Calculated properties

gaseous Mo(acac)3⁺, triplet, cation of: tris(acetylacetonato)molybdenum by ωB97X-D3(BJ) -> zero-point energy E<sub>ZP</sub> 9.300 eV
second transition state in the aqueous cleavage of the Si-O bond of Si(OH)3-OAs(OH)2 (a cluster model of arsenic-doped oxide) by F⁻ with NH4⁺, 3 further explicit waters, etchant at 1 mol/L, its parts already together, associative path; at this point: Si-O breaks by ωB97M-V/SMD//B3LYP-D4 -> Wiberg bond order between the central Si and the leaving O 0.25, charge of the central Si in Knizia's intrinsic atomic orbital scheme 1.91 e, IAO charge on the leaving O -0.94 e
wurtzite BeO [P63mc], Mg on Be's site, neutral by PBEsol (partly with r2SCAN force constants) + T-matrix (remark: not checked against measurements) -> lowest phonon scattering resonance frequency (sharp or broad) from phase-shift analysis 6.5 THz
surface reaction AlH(CH<sub>3</sub>)<sub>2</sub>_ads → AlH(CH<sub>3</sub>)_ads + CH<sub>3</sub>_ads at the Al/Ru-terminated (110) surface of RuAl by optB88-vdW//rev-vdW-DF2 (remark: this method puts whole depositions too far uphill) -> reaction energy at infinite separation of the adsorbed species -0.32 eV
amorphous oxide with a metal composition of In:Ga:Zn = 3:1:1, O atom (bonded to 2 In and 2 Ga at 1.85 to 2.45 Å), quenched, defect-free, sample ID 5 by r2SCAN with semicore states (remark: such values missed their lab check; a learned potential made the glass; the sign means little, as η is near 1) -> ¹⁷O NMR quadrupolar coupling parameter C_Q -2.93 MHz
hexagonal MoS<sub>2</sub> (2H, P63/mmc) with 6.25% O occupancy of the S site (2.3×10²¹ O atoms/cm³), layered bulk, neutral dopants in a periodic supercell, undoped r2SCAN+rVV10 lattice parameters, without SOC by r2SCAN on r2SCAN+rVV10 geometries (remark: not checked against measurements) -> number of mobile carriers per dopant in the bands of the host 0.00
O vacancy with 2 N in place of 2 O beside it near the interface of amorphous HfO<sub>2</sub> on amorphous SiO<sub>2</sub>, 0.3 angstroms inside the HfO<sub>2</sub> (amorphous) from interface 1 by hybrid DFT (HSE06) (remark: one site in one model; a metastable level; involves a charge at which two N have bonded as N2 or its anion; includes a wider rearrangement of the stack; its depth differs with its charge; this method missed its lab check) -> E(+2/+1) − E<sub>V</sub>, with E<sub>V</sub> of amorphous HfO<sub>2</sub> 1.32 eV
the reaction CoH(PF3)* → Co(PF3)* + H* on Co/Si-terminated CoSi2(110) by r2SCAN+rVV10//rev-vdW-DF2 (remark: this method puts whole depositions too far uphill) -> reaction energy at infinite separation of the adsorbed species -0.77 eV
polar orthorhombic (Pca21) Hf0.5Zr0.5O2 with Y on 3.12% of the cation sites and P on 3.12% of the cation sites, stress-free, one quasi-random Hf15Zr15YPO64 cell by hybrid DFT (HSE06) (remark: not checked against measurements) -> a-axis length 5.274 Å, lattice constant b 5.054 Å, c lattice parameter 5.093 Å
hydroxylated anatase TiO<sub>2</sub> (001) facet with 4.7 singly coordinated OH groups per nm², surface O atom (bonded to H and Ti, and to Ti of the adsorbate; 0.3 Å above the adsorbate-free surface's top heavy atom) beside the adsorbed product of the step O-H* + TiI4 → O-TiI3* + HI, surface concentration Γ = 0.78 nm⁻² by r2SCAN+rVV10 (remark: the real surface's full reconstruction is left out; the product may have lower forms) -> length of the O–H bond 0.97 Å, length of the O–Ti bond 1.93 Å, length of the O-Ti bond to the adsorbed species 2.08 Å
monoclinic hafnia, defect pair of a tantalum dopant on a hafnium site and a barium dopant on a hafnium site, charge 0, spin 1/2, about C1 symmetry, nucleus: O with 1 O at 2.04 Å and 4 Hf at 2.13 to 2.77 Å, with the most spin by DD-PBE0 on HSE06 geometries (remark: this charge is never the stable one) -> a<sub>iso</sub>(¹⁷O) -80.1 MHz, electron–nuclear dipolar coupling constant T for ¹⁷O (A∥ = A<sub>iso</sub> + 2T) -86.3 MHz, C<sub>Q</sub>(¹⁷O) -7.36 MHz, spin density integrated over the atom's Voronoi cell 0.523 electrons
Ag(111) surface carrying 10.4 adsorbed fluorine atoms per nm², with no termination before adsorption, reaction 1/2 F2(g) → F(surface), in-plane supercell area: 0.86 nm2 by RPBE//r2SCAN+rVV10 (remark: r2SCAN+rVV10 missed its lab check; a rebuilt layer, which a real surface needn't reach) -> mean energy change of the reaction on going from zero to this coverage -1.99 eV, mean differential reaction energy over the coverage step from 7.0 per nm² to this coverage -1.84 eV
an extra Ti atom in amorphous W39Si23N38, relaxed from the largest voids, mean over sites by RPBE on r2SCAN geometries (remark: the same calculation in r2SCAN missed its lab check; a learned potential made the glass; the glass settled further at some sites; single hops understate the barrier to diffusion) -> lowest single-hop migration barrier 1.66 eV
rhombohedral LAO, ruthenium dopant on a lanthanum site, best-case growth conditions for incorporation, μ_Ru = 0 eV and μ_La = -7.09 eV with the elemental standard states as zero by r2SCAN with HSE06 band edges (remark: not checked against measurements) -> charge-state +3 formation energy (E<sub>F</sub> at the VB maximum) -1.07 eV, charge-state +2 formation energy (E<sub>F</sub> at the VB maximum) 0.14 eV, charge-state +1 formation energy (E<sub>F</sub> at the VB maximum) 1.08 eV, charge-state 0 formation energy (E<sub>F</sub> at the VB maximum) 3.03 eV, charge-state -1 formation energy (E<sub>F</sub> at the VB maximum) 5.78 eV, charge-state -2 formation energy (E<sub>F</sub> at the VB maximum) 9.47 eV
Si(001)-(2×1):H surface, band of the Si-B stretch of BH2 bonded to two Si (the lower in wavenumber of 2 such; one mode per cell) at the reacting site after the step BH3(g) + H* → BH2* + H2(g) (at a surface Si atom), slab model with a cell area of 2.4 nm² by r2SCAN+rVV10 (remark: other bonds also changed, which the equation doesn't show; the product may have lower forms) -> harmonic vibrational frequency 474 1/cm, harmonic wavenumber after deuteration (H → D) 452 1/cm
Mg at the Σ7 (321)[-111] symmetric tilt grain boundary in fcc Cu, substituting for Cu, 1.05 solute atoms per nm² by DFT (r2SCAN) -> minimum Mg–Cu separation 2.57 Å, Q<sub>Bader</sub> of solute Mg 1.60 e, solute-induced expansion normal to the boundary (relative to the clean boundary) 0.05 Å